Calculated properties

Formula & Space group & System & Theory & Defect formation energy at the valence band maximum (q = +1) [eV] & Defect formation energy at the valence band maximum (q = -1) [eV] \\
\hline
CsErZnSe₃ & Cmcm, #63 & barium at the cesium position, in the growth that favours it most & r2SCAN+rVV10 with HSE06 band edges & -0.99 & 4.43 \\